Simulation summary

CrGaO₃ (R-3, #148), element: Ga; harmonic phonons in HSE06 (as a correction to r2SCAN's, with PBEsol+U's Born charges); 1D u_rms (Ga, 0 K, HSE06) 0.035 Å; 1D u_rms (Ga, 298 K, HSE06) 0.058 Å